{"formula": "FePb2", "sg": "I4/mcm", "xc": "DFT-PBEsol", "V/N [A^3/atom]": 21}